With PET-MAD corrected by r2SCAN+rVV10, by classical dynamics, we obtain for Sr2SnF6 in P4/nmm (remark: the mean slope of a curved Arrhenius plot) an activation energy of F's diffusion in the perfect crystal, in dynamics under a potential corrected by DFT of 0.32 eV.
Calculations on tetragonal potassium lanthanum tetrafluoride in P4/mmm, #123 (element: F, temperature: 800, vacancies: 0) with PET-MAD corrected by r2SCAN, by classical dynamics (remark: the mean slope of a curved Arrhenius plot) yield an activation energy of F's diffusion in the perfect crystal, in dynamics under a potential corrected by DFT of 0.52 eV.